With HSE06 ΔSCF on r2SCAN geometries, we obtain for the nearest metal to an H on metal at an O vacancy holding one H (charge -1; with two electrons trapped on metals) in amorphous oxide with a metal composition of In:Ga:Zn = 4:2:3 (remark: not checked against measurements; a learned potential made the glass; without the cell's charged background, about 0.2 eV higher per unit of positive charge; most sites may ionize in a larger cell; most sites are probably less stable than at charge +1) a core-level Zn 2p binding-energy shift (relative to its element's mean in the defect-free film, mean over 8 sites where that is Zn) of -0.13 eV, a core-level Zn 2p binding-energy shift (relative to its element's mean in the defect-free film, lowest of 8 sites where that is Zn) of -0.39 eV and a core-level Zn 2p binding-energy shift (relative to its element's mean in the defect-free film, highest of 8 sites where that is Zn) of 0.20 eV.
With HSE06 ΔSCF on r2SCAN geometries, we obtain for a Zn atom (neighbours O at 1.83, 1.86 and 1.91 Å; nearest metal Ga at 2.94 Å; 2.4 Å from the defect) at an O vacancy (charge +2; the missing O was bonded to 4 Zn; nearest metals Zn at 2.3 Å, Zn at 2.4 Å, Zn at 2.4 Å, Zn at 3.3 Å and Zn at 3.4 Å) in InGaZnO4 (amorphous) (remark: not checked against measurements; a learned potential made the glass; without the cell's charged background, about 0.2 eV higher per unit of positive charge) a core-level Zn 2p binding-energy shift (relative to its element's mean in the defect-free film) of 0.47 eV.
With LAK ΔSCF on r2SCAN geometries, we obtain for a Zn atom (neighbours O at 1.97, 2.00 and 2.04 Å; H at 1.67 Å; nearest metal Zn at 2.79 Å; 1.67 Å from the defect) at an O vacancy holding one H (charge +1; as H on metal; the missing O was bonded to 4 Zn; nearest metals Zn at 1.9 Å, Zn at 1.9 Å, Zn at 2.4 Å, Zn at 3.1 Å and Zn at 3.2 Å) in a-In-Zn-O (cation ratio In:Zn = 1:2) (remark: not checked against measurements; a learned potential made the glass; without the cell's charged background, about 0.2 eV higher per unit of positive charge) a core-level Zn 2p binding-energy shift (relative to its element's mean in the defect-free film) of 0.63 eV.
Calculations on the nearest metal to an H on metal at an O vacancy holding one H (charge -1; with two electrons trapped on metals) in amorphous In-Ga-Zn oxide (In:Ga:Zn = 1:2:1) with LAK ΔSCF on r2SCAN geometries (remark: not checked against measurements; a learned potential made the glass; without the cell's charged background, about 0.2 eV higher per unit of positive charge; some sites may ionize in a larger cell; some sites include a lasting rearrangement of the glass; most sites are probably less stable than at charge +1) yield a core-level Zn 2p binding-energy shift (relative to its element's mean in the defect-free film, mean over 9 sites where that is Zn) of 0.10 eV, a core-level Zn 2p binding-energy shift (relative to its element's mean in the defect-free film, lowest of 9 sites where that is Zn) of -0.45 eV, a core-level Zn 2p binding-energy shift (relative to its element's mean in the defect-free film, highest of 9 sites where that is Zn) of 0.34 eV, a core-level Zn 2p binding-energy shift (relative to its element's mean in the defect-free film, mean over the 5 sites where it's bonded to 3 O and 1 H) of 0.14 eV and a core-level Zn 2p binding-energy shift (relative to its element's mean in the defect-free film, mean over the 4 sites where it's bonded to 4 O and 1 H) of 0.03 eV.
With r2SCAN ΔSCF, we obtain for a Zn atom (with a share of the trapped electrons; neighbours O at 1.94 and 1.98 Å; nearest metal Zn at 2.58 Å; 2.56 Å from the defect) at an O vacancy holding one H (charge -1; as H on metal; the missing O was bonded to 1 Ga and 3 Zn; nearest metals Ga at 1.8 Å, Zn at 2.6 Å, Zn at 2.6 Å, Zn at 2.7 Å and Ga at 2.8 Å) in a-Ga-Zn-O (cation ratio Ga:Zn = 1:1) (remark: not checked against measurements; a learned potential made the glass; metals trap two of the electrons; includes a lasting rearrangement of the glass; without the cell's charged background, about 0.2 eV higher per unit of positive charge) a core-level Zn 2p binding-energy shift (relative to its element's mean in the defect-free film) of 0.60 eV.
Calculations on a Zn atom (neighbours O at 2.00, 2.02 and 2.03 Å; H at 1.64 Å; nearest metal Zn at 2.86 Å; 1.64 Å from the defect) at interstitial H (charge -1; as H on metal; nearest metals Zn at 1.6 Å, Zn at 1.8 Å, Zn at 2.7 Å, Zn at 3.0 Å and Ga at 3.1 Å) in amorphous In-Ga-Zn oxide (In:Ga:Zn = 1:1:4) with r2SCAN ΔSCF (remark: not checked against measurements; a learned potential made the glass; usually not the lowest form at this charge; without the cell's charged background, about 0.2 eV higher per unit of positive charge) yield a core-level Zn 2p binding-energy shift (relative to its element's mean in the defect-free film) of -0.06 eV.
Calculations on a Zn atom (neighbours O at 1.91, 1.96, 2.02 and 2.05 Å; nearest metal Ga at 2.72 Å) in a-Ga-Zn-O (cation ratio Ga:Zn = 5:1) (non-defective cell, melt-quench realization 6) with HSE06 ΔSCF on r2SCAN geometries (remark: not checked against measurements; a learned potential made the glass) yield a core-level Zn 2p binding-energy shift (relative to its element's mean in the defect-free film) of 0.04 eV.
With LAK ΔSCF on r2SCAN geometries, we obtain for a Zn atom (neighbours O at 1.87, 1.95 and 2.12 Å; H at 1.71 Å; nearest metal In at 2.88 Å; 1.71 Å from the defect) at an O vacancy holding one H (charge +1; as H on metal; the missing O was bonded to 2 In and 2 Zn; nearest metals Zn at 1.9 Å, In at 2.1 Å, In at 2.2 Å, Zn at 2.3 Å and Zn at 3.0 Å) in a-In-Zn-O (cation ratio In:Zn = 1:1) (remark: not checked against measurements; a learned potential made the glass; without the cell's charged background, about 0.2 eV higher per unit of positive charge) a core-level Zn 2p binding-energy shift (relative to its element's mean in the defect-free film) of 0.37 eV.
Calculations on Ge replacing Zn (Ge_Zn) in zinc-blende ZnS (F-43m) (charge +2, atom: Zn with 4 S at 2.30 to 2.46 Å, 3.9 Å from the defect) with PBEsol ΔSCF on r2SCAN geometries (remark: such values missed their lab check, which had only other elements) yield a core-level Zn 2p binding-energy shift (relative to the perfect crystal) of 0.83 eV.
With HSE06 ΔSCF on r2SCAN geometries, we obtain for the metal atom (of those within 4 Å) whose 1s level changes most at interstitial H (charge +1) in amorphous Ga-Zn oxide (Ga:Zn = 1:2) (remark: not checked against measurements; a learned potential made the glass; without the cell's charged background, about 0.2 eV higher per unit of positive charge; some sites include a lasting rearrangement of the glass) a core-level Zn 2p binding-energy shift (relative to its element's mean in the defect-free film, mean over 17 sites where that is Zn) of 0.26 eV, a core-level Zn 2p binding-energy shift (relative to its element's mean in the defect-free film, lowest of 17 sites where that is Zn) of -0.41 eV and a core-level Zn 2p binding-energy shift (relative to its element's mean in the defect-free film, highest of 17 sites where that is Zn) of 1.12 eV.
With LAK ΔSCF on r2SCAN geometries, we obtain for a Zn atom (neighbours O at 1.90, 1.95, 1.97 and 2.04 Å; nearest metal Zn at 2.68 Å) in a-In-Zn-O (cation ratio In:Zn = 1:5) (non-defective cell, melt-quench realization 6) (remark: not checked against measurements; a learned potential made the glass) a core-level Zn 2p binding-energy shift (relative to its element's mean in the defect-free film) of -0.24 eV.
Calculations on a Zn atom (bonded to 4 O at 1.95 to 2.17 Å and 1 F at 2.11 Å; bonded to the added F; 4.0 Å into the amorphous InGaZnO4 from the interface) at Sn on Ga's site with added F (charge 0; 2.8 Å into the amorphous InGaZnO4 from the interface) in a stack of amorphous Al2O3 on an amorphous InGaZnO4 substrate with PBEsol ΔSCF on HSE06 geometries (remark: atoms' shifts narrowly missed their lab check; one small model of the interface; includes a wider rearrangement of the stack) yield a core-level Zn 2p binding-energy shift (relative to the same atom without the defect) of -0.23 eV, an initial-state part of the Zn 2p shift (relative to the same atom without the defect) of -0.45 eV and a final-state (screening) part of the Zn 2p shift (relative to the same atom without the defect) of 0.22 eV.
Calculations on a Zn atom (with a share of the trapped electrons; neighbours O at 1.93, 1.98 and 2.05 Å; nearest metal In at 2.56 Å; 2.19 Å from the defect) at an O vacancy holding one H (charge -1; as H on metal; the missing O was bonded to 2 In, 1 Ga and 1 Zn; nearest metals Ga at 2.1 Å, In at 2.2 Å, Zn at 2.2 Å, In at 2.4 Å and Zn at 3.2 Å) in amorphous oxide with a metal composition of In:Ga:Zn = 1:3:2 with r2SCAN ΔSCF (remark: not checked against measurements; a learned potential made the glass; it may ionize in a larger cell; metals trap two of the electrons, and in HSE06 such forms are almost never as stable as charge +1; without the cell's charged background, about 0.2 eV higher per unit of positive charge) yield a core-level Zn 2p binding-energy shift (relative to its element's mean in the defect-free film) of -0.61 eV.
With HSE06 ΔSCF on r2SCAN geometries, we obtain for a Zn atom (with a share of the trapped electrons; neighbours O at 2.10, 2.12 and 2.14 Å; nearest metal Ga at 2.43 Å; 4.0 Å from the defect) at interstitial H (charge -1; as a hydroxyl; nearest metals Ga at 2.4 Å, Zn at 2.7 Å, Ga at 2.8 Å, Ga at 3.0 Å and Ga at 3.0 Å) in amorphous Ga-Zn oxide (Ga:Zn = 2:1) (remark: not checked against measurements; a learned potential made the glass; metals trap two of the electrons; without the cell's charged background, about 0.2 eV higher per unit of positive charge) a core-level Zn 2p binding-energy shift (relative to its element's mean in the defect-free film) of 0.12 eV.
With HSE06 ΔSCF on r2SCAN geometries, we obtain for a Zn atom (neighbours O at 1.94, 1.98 and 2.08 Å; H at 1.61 Å; nearest metal Ga at 2.87 Å; 1.61 Å from the defect) at an O vacancy with one H 2.7 Å away (charge -1; as H on metal; the missing O was bonded to 2 In and 1 Ga; the metals nearest to the vacant site are In at 1.5 Å, Ga at 1.7 Å, In at 2.9 Å, Zn at 3.2 Å and In at 3.3 Å) in amorphous oxide with a metal composition of In:Ga:Zn = 3:1:1 (remark: not checked against measurements; a learned potential made the glass; metals trap two of the electrons, and in HSE06 such forms are almost never as stable as charge +1; includes a lasting rearrangement of the glass; without the cell's charged background, about 0.2 eV higher per unit of positive charge) a core-level Zn 2p binding-energy shift (relative to its element's mean in the defect-free film) of -0.22 eV.
With HSE06 ΔSCF on r2SCAN geometries, we obtain for a Zn atom (neighbours O at 1.96, 1.97, 2.02 and 2.06 Å; nearest metal Zn at 2.67 Å) in amorphous In-Ga-Zn oxide (In:Ga:Zn = 2:1:3) (defect-free, quenched sample 3) (remark: not checked against measurements; a learned potential made the glass) a core-level Zn 2p binding-energy shift (relative to its element's mean in the defect-free film) of 0.40 eV.